Simulation summary

crystal & space group & case & measured & theory & remark & result \\
\hline
MoIr3Al2 & P4/mmm & (110) surface, 6.1 Å film & - & r²SCAN & - & theoretical band gap E$_{g}$ 0.00 eV \\
orthorhombic intermetallic SrAl$_{4}$Ga$_{2}$ & Pmm2, orthorhombic & - & - & r²SCAN & - & density of states N(E) averaged over approximately E$_{F}$ ± 0.4 eV 0.276 states/eV per atom \\
triclinic titanium chromium tantalum carbide Ti$_{2}$CrTa$_{3}$C$_{6}$ & P$\bar{1}$, triclinic & - & - & HISS & - & largest local spin magnetic moment μ$_{spin}$ 2.514 μ_B \\
BiAs3Se6 & P21/m & (010) surface, 3.8 Å film & - & HSE06 & - & theoretical direct band gap 2.191 eV \\
trigonal Al1 B1 Ga2 P4 & P3m1, trigonal & - & - & r²SCAN & - & a-axis length 3.691 Å; unit cell dimension c 12.34 Å \\
monoclinic Al2 Ga3 N1 P4 (010) & Cm, monoclinic & t$_{film}$ = 7.5 Å & - & rMS-RPBEl & - & theoretical band gap E$_{g}$ 1.76 eV \\
tetragonal barium hafnium oxide Ba$_{3}$Hf$_{2}$O$_{7}$ & I4/mmm, tetragonal & vanadium substitutional on hafnium, 1/4 substitution & - & WC & doubtful & total spin moment per cell 1 μ_B \\
NiSi & Pmmn & Al substituting for Ni, 1 in 16 & - & WC & doubtful: it includes the strain energy of another functional's geometry & ΔE$_{sub}$ 2.35 eV \\
triclinic Co3 Ir1 P4 Sb4 & P1, triclinic & - & - & PET-OMat-S+D3(BJ) (machine-learned potential) & - & bulk modulus 144 GPa \\
orthorhombic yttrium tungsten nitride YWN$_{3}$ (010) & Ama2, orthorhombic & t$_{film}$ = 21.7 Å & - & HSE12 & - & theoretical direct band gap 3.022 eV \\
tetragonal tin mercury selenide SnHg$_{3}$Se$_{4}$ (100) & I$\bar{4}$2m, tetragonal & t$_{film}$ = 15.7 Å & - & r²SCAN & - & ionization energy 4.76 eV \\
tetragonal lithium strontium phosphide LiSrP & P4/nmm, tetragonal & Se$_{\mathrm{P}}$ center, 1/16 substitution & - & vdW-DF-C09 & - & theoretical max. energy gap near E$_{F}$ 0.965 eV; theoretical HOMO-LUMO gap 0.000 eV \\
Ba3Mg2In7 & C2/m & - & - & HSE06 & - & density of states N(E) averaged over approximately E$_{F}$ ± 0.4 eV 0.401 states/eV per atom \\
tetragonal barium zinc aluminum germanide BaZn$_{2}$AlGe & I4mm, tetragonal & V$_{\mathrm{Zn}}^{×}$ center, 25-atom cell, chemical potentials of the pure elements & - & BEEF-vdW & doubtful: it includes the strain energy of another functional's geometry & ΔE$_{f}$ 1.06 eV \\
tetragonal intermetallic MgEr$_{2}$ & I4/mmm, tetragonal & - & - & PBEsol+SOC & - & theoretical band gap E$_{g}$ 0.00 eV \\
monoclinic scandium copper oxide Sc$_{6}$Cu$_{2}$O & P2$_{1}$/c, monoclinic & Li$_{\mathrm{Cu}}$ center, 1/8 substitution & - & r²SCAN & - & theoretical HOMO-LUMO gap 0.000 eV \\
monoclinic scandium cobalt silicide Sc$_{2}$Co$_{2}$Si & C2/c, monoclinic & - & - & HSE06 & - & density of states N(E) averaged over approximately E$_{F}$ ± 0.2 eV 0.578 states/eV per atom \\
ZnN6 & C2 & - & ZnN6 (phase not stated): formation enthalpy = 52 kcal/mol (298.15 K) & optB88-vdW & doubtful: it includes the strain energy of another functional's geometry & E$_{f}$ 0.33 eV atom⁻¹ \\
CaB2C2 & I4/mcm & (100) surface, 5.3 Å film & - & HSE12 & - & conduction band minimum below the vacuum level 2.33 eV \\
monoclinic intermetallic Fe$_{4}$Pt$_{2}$Pd$_{3}$ (100) & C2/m, monoclinic & t$_{film}$ = 16.0 Å & - & PBEsol & - & surface energy γ 2.34 J/m^2 \\
gallium aluminum selenide GaAlSe$_{3}$ & - & V$_{\mathrm{Al}}^{×}$ center in a sheet, 60 atoms/cell & - & HISS & - & theoretical max. energy gap near E$_{F}$ 2.129 eV; total spin moment per cell 3 μ_B; largest local spin magnetic moment μ$_{spin}$ 0.542 μ_B \\
tetragonal intermetallic Sc$_{3}$Cu$_{2}$Zn & P4/mmm, tetragonal & - & - & MS-PBEl & - & density of states N(E) averaged over approximately E$_{F}$ ± 0.4 eV 0.707 states/eV per atom \\
monoclinic intermetallic Ag$_{2}$Cu$_{7}$ (100) & C2/m, monoclinic & t$_{film}$ = 5.2 Å & - & HSE06 & doubtful & work function 4.12 eV \\
orthorhombic bismuth indium selenide BiInSe$_{3}$ & Pnma, orthorhombic & - & - & PBEsol & - & bulk modulus 35 GPa \\